reaction Rh(hfac)(CO)2* → Rh(CO)2* + hfac* on Rh(211) precovered with 10.1 H per nm², 1.78 nm² cell, hfac: hexafluoroacetylacetonate by rev-vdW-DF2 (remark: this method missed its lab check on clean surfaces' barriers; the barrier may be far too high, as the path may not begin at the reactant's lowest pose; DFT didn't follow the whole path) → activation energy (E_a) relative to the adsorbed reactant state 1.05 eV, transition-state energy referenced to the vapor-phase reactant -1.90 eV
the reaction Ru(dmbd)(CO)3* → Ru(CO)3* + dmbd* on Ru(10-15) precovered with 1.2 dmbd per nm², 1.69 nm² cell, dmbd: 2,3-dimethylbutadiene by optB88-vdW//rev-vdW-DF2 (remark: the same calculation in rev-vdW-DF2 missed its lab check on clean surfaces' barriers; an adsorbed state may be short-lived) → activation energy (E_a) relative to the adsorbed reactant state 0.41 eV
reaction Mo(CH2CHCH2)Cp(CO)2* → Mo(CH2CHCH)Cp(CO)2* + H* on Mo(110) precovered with 4.6 NH per nm², supercell area of 1.75 nm² by r2SCAN+rVV10//rev-vdW-DF2 (remark: the same calculation in rev-vdW-DF2 missed its lab check on clean surfaces' barriers; the barrier may be too high, as the path starts above the reactants' lowest state) → activation energy (E_a) relative to the adsorbed reactant state 1.25 eV, transition-state energy referenced to the vapor-phase reactant -4.00 eV, ΔΔE_TS (covered − clean, each vs. gas phase) 0.83 eV